Calculated properties

Compound & Case & Method & Remark & Hf 4f7/2 core-level shift with respect to the substrate line [eV] & Hf 4f7/2 initial-state shift vs. the substrate line [eV] & Hf 4f7/2 core-level shift from the substrate line (final-state part only) [eV] \\
\hline
hydroxylated monoclinic HfO2(-111), with 2.3 terminal OH and 2.3 bridging OH per nm² & Hf atom (in H2HfO2; bonded to 2 O, and to 2 O of the surface) of the adsorbed product of the step O-H* + O-Hf(OH)3* → (O)2Hf(OH)2* + H2O (earlier: HfCl4 binds at O-H and loses Cl as HCl, then H2O replaces the grafted group's Cl with OH, releasing HCl (three times)), coverage 0.76 per nm² & r2SCAN ΔSCF on r2SCAN+rVV10 geometries & its lab check passed, but had no case like this; the product may have lower forms; less sure for a transition metal in a compound & 0.29 & -0.25 & 0.54 \\